Computed values

transition-state theory on ωB97M-V//r2SCAN+rVV10 run on α-cristobalite SiO2(101) with 4.9 Cl per nm², reaction RuCp2 → Ru(C5H5)* + C5H5* (opening one of the surface's Si-O bonds; RuCp2 = bis(cyclopentadienyl)ruthenium), 1.63 nm² cell, gas at 10 Pa (remark: r2SCAN+rVV10 missed its lab check on sticking probabilities; other bonds change too; with estimated vibrations) finished: log10(k/s⁻¹) from the adsorbed state at 250 °C = -44.3
r2SCAN+rVV10 run on amorphous HfO2 with 6.7 OH per nm², full inhibitor layer of (3-aminopropyl)triethoxysilane (bound by APTES + H* → SiC7H18NO2* + C2H6O), 1.19 nm² cell, 1.7 molecules per nm² (remark: one patch of a glass that a learned potential made) finished: average length of the N–Hf bonds anchoring the molecules to the surface = 2.43 Å, average length of the Si–O bonds anchoring the molecules to the surface = 1.61 Å, average Bader charge on each molecule's largest adsorbed fragment = 0.84 e, change in cell dipole moment relative to the uninhibited surface, positive with the positive end outward = 0.36 e Å
rev-vdW-DF2//r2SCAN+rVV10 run on pristine Ru(0001), reaction RuO4 → RuO3* + O* at a full inhibitor layer of 1-hexyne (bound by BuCCH → C6H9* + ½ H2; 6.3 per nm²), less one molecule per cell,, slab cell with a surface area of 1.57 nm² (remark: not checked against measurements; the inhibitors move aside, over an unknown barrier) finished: reaction energy with the products still adsorbed, referenced to the separated reactants = -1.87 eV
HSE06-D3(BJ)//r2SCAN+rVV10 run on Si0.5Ge0.5(100) with OH on each dimer's Si and H on its Ge, on alternate sides of the row, reaction Ge-H* + MoO2Cl2 → Ge-MoO2Cl* + HCl, slab cell with a surface area of 1.22 nm² (remark: not checked against measurements; one random arrangement of the alloy; other bonds change too) finished: reaction energy with the products still adsorbed, referenced to the separated reactants = -0.49 eV, ΔE_r for non-interacting reactants going to non-interacting products = 0.07 eV, desorption energy of the gaseous by-product = 0.56 eV
transition-state theory on r2SCAN+rVV10 run on hydroxyl-covered wurtzite ZnO(0001) (bridging OH coverage 5.6 nm⁻²), HfCl4 adsorbed on a full inhibitor layer of aniline (bound by aniline + OH* → C6H6N* + H2O; 4.9 per nm²), less one molecule per cell,, slab cell with a surface area of 1.44 nm² (remark: not checked against measurements; the polar slab has an unscreened field; with estimated vibrations) finished: Arrhenius activation energy of molecular desorption at 250 °C = 0.45 eV, log10 of the attempt frequency for molecular desorption in s⁻¹ at 250 °C = 16.5, lg(k_des/s⁻¹), molecular desorption, T = 150 °C = 11.1, lg(k_des/s⁻¹), molecular desorption, T = 250 °C = 12.1, lg(k_des/s⁻¹), molecular desorption, T = 350 °C = 12.8
r2SCAN+rVV10 run on hydroxylated hexagonal La2O3(0001), with 10.0 OH per nm², MoO2Cl2 adsorbed, 1.20 nm² cell (remark: includes a surface proton's move; the slab has a lower form; the surface has many forms, and lower ones may exist) finished: change in surface dipole moment per simulation cell upon adsorption (positive when its positive end faces outward) = -1.08 e Å, zero-point vibrational energy correction to E_ads = 0.09 eV, molar entropy of adsorption (harmonic) at 250 °C and 1 bar = -208 J/(mol K)
optB88-vdW//r2SCAN+rVV10 run on pristine Cu(111), reaction HfCp(OMe)3 → Hf(OMe)3* + C5H5* (HfCp(OMe)3 = (cyclopentadienyl)trimethoxohafnium) at a full inhibitor layer of aniline (bound by aniline → C6H6N* + ½ H2; 5.4 per nm²), less one molecule per cell,, slab cell with a surface area of 1.48 nm² (remark: not checked against measurements) finished: reaction energy with the products still adsorbed, referenced to the separated reactants = 0.55 eV
r2SCAN+rVV10 run on amorphous MoO3 with 4.1 × 10¹⁴ OH/cm² (model of Mo native oxide), reaction O-H* + Mo(MeCp)(CO)2(NO) → O-Mo(CO)2(NO)* + MeCpH (Mo(MeCp)(CO)2(NO) = dicarbonyl(methylcyclopentadienyl)(nitrosyl)molybdenum), slab cell with a surface area of 1.46 nm² (remark: this method missed its lab check on barriers; a higher saddle may lie on the way; a lower path may exist; a spin crossing wasn't calculated; one patch of a glass that a learned potential made) finished: ΔE‡ (from the adsorbed state) = 1.19 eV, energy of the transition state with respect to the separated reactants = 0.06 eV
r2SCAN+rVV10 run on pristine W(110), reaction Ru(tmm)(CO)3 → C7H5O3Ru* + H* (by C-H scission; Ru(tmm)(CO)3 = tricarbonyl(trimethylenemethane)ruthenium) at a full inhibitor layer of butanethiol (bound by BuSH → C4H9S* + ½ H2; 6.1 per nm²), slab cell with a surface area of 1.48 nm² (remark: not checked against measurements; a structure isn't fully relaxed; from a constrained structure, not a true saddle) finished: energy of the transition state with respect to the separated reactants = 4.22 eV, ΔE‡ (from the adsorbed state) = 4.55 eV, TS energy on the inhibited surface relative to that on the uninhibited surface, each at its best site = 10.00 eV
r2SCAN+rVV10 run on amorphous Si3N4, surface groups: 4.3 NH2/nm² + 4.3 NH/nm², reaction N-H* + Ir(MeCp)(chd) → N-Ir(chd)* + MeCpH (Ir(MeCp)(chd) = (1,3-cyclohexadiene)(methylcyclopentadienyl)iridium), slab cell with a surface area of 1.16 nm² (remark: this method missed its lab check on barriers; a higher saddle may lie on the way; its edge-sharing tetrahedra may be unusually reactive; one patch of a glass that a learned potential made; the slab has a lower form) finished: ΔE‡ (from the adsorbed state) = 1.86 eV, energy of the transition state with respect to the separated reactants = 0.92 eV
transition-state theory on optB88-vdW//r2SCAN+rVV10 run on TiN (100), bare, Mo(CO)6 adsorbed on a full inhibitor layer of pivalic acid (bound by tBuCOOH → C5H9O2* + ½ H2; 3.9 per nm²), less one molecule per cell,, 10 Pa gas pressure, 1.78 nm² cell (remark: not checked against measurements; its electronic state is in doubt; with estimated vibrations) finished: lg θ_eq for molecular adsorption at 250 °C, with no reactions considered = -8.1
r2SCAN+rVV10 run on bare cubic TaN(100), distorted, full inhibitor layer of butylphosphonic acid (bound by BuPO3H2 → PC4H10O3* + ½ H2), 1.54 nm² cell, 5.2 molecules per nm² (remark: its electronic state is in doubt; r2SCAN+rVV10's magnetism here may be an artefact) finished: average length of the O–Ta bonds anchoring the molecules to the surface = 2.13 Å, average Bader charge on each molecule's largest adsorbed fragment = -0.70 e, change in cell dipole moment relative to the uninhibited surface, positive with the positive end outward = 0.45 e Å
transition-state theory on r2SCAN+rVV10 run on pristine Mo(110), reaction Ta(NtBu)(NMe2)3 → Ta(NtBu)(NMe2)2* + NMe2* (Ta(NtBu)(NMe2)3 = (tert-butylimido)tris(dimethylamido)tantalum) at a full inhibitor layer of (dimethylamino)trimethylsilane (bound by SiMe3(NMe2) → SiC5H14N* + ½ H2; 2.0 per nm²), 10 Pa gas pressure, 1.54 nm² cell (remark: not checked against measurements; from a constrained structure, not a true saddle; the inhibitors move aside, over an unknown barrier; the product can fall back, so it assumes a further step that takes 1 s; with estimated vibrations) finished: log10 of the site-normalised net rate (s⁻¹) at 150 °C, parallel reactions not considered = -32.8, log10 of the site-normalised net rate (s⁻¹) at 250 °C, parallel reactions not considered = -30.1, log10 of the site-normalised net rate (s⁻¹) at 350 °C, parallel reactions not considered = -28.3
rev-vdW-DF2//r2SCAN+rVV10 run on clean TiSi2(001) with the C54 structure, reaction C3H9Si* → CH3* + C2H6Si* at a full inhibitor layer of (dimethylamino)trimethylsilane (bound by SiMe3(NMe2) → SiC3H9* + C2H6N*; 1.3 per nm²), slab cell with a surface area of 1.57 nm² (remark: r2SCAN+rVV10 missed its lab check on layers' densities and losses; the products may lie far above their lowest places; the slab has a lower form) finished: reaction energy with products adsorbed = 0.55 eV
HSE06-D3(BJ)//r2SCAN+rVV10 run on Cl-terminated Si(100)-(2×1), one Cl per surface dimer atom, reaction Cl* + Si3H8 → H* + SiH(SiH3)2Cl, slab cell with a surface area of 1.18 nm² (remark: r2SCAN+rVV10 missed its lab check on barriers) finished: ΔE‡ (from the adsorbed state) = 1.60 eV, energy of the transition state with respect to the separated reactants = 1.19 eV
ωB97M-V//r2SCAN+rVV10 run on hydroxylated monoclinic ZrO2(-111), with 4.5 bridging OH per nm², carrying the product of O-H* + Ru(cymene)(chd) → O-Ru(cymene)(chd·H)*, reaction Ru(cymene)(chd·H)* + H2 → RuH(cymene)(chd·H)* + H* (with that H on an atom that held the fragment), 1.33 nm² cell (remark: not checked against measurements) finished: reaction energy with the products still adsorbed, referenced to the separated reactants = -0.11 eV